Calculated properties

Formula	Space group	System	Method	net spin moment [μ_B/atom]
In<sub>2</sub>MnTeO<sub>8</sub> (010)	Cmmm	10.4 Å film	r2SCAN+rVV10	0.25